DFT results

LuCd2 (space group P6/mmm, #191) by r2SCAN+rVV10 -> spectral width of the hyperbolic region 0.00 eV, CIE 1976 a,b chroma 11, lightness L* 78, redness (a*) 7, b* component in CIE L*a*b* color space 9, minimum plasma energy over polarizations 5.40 eV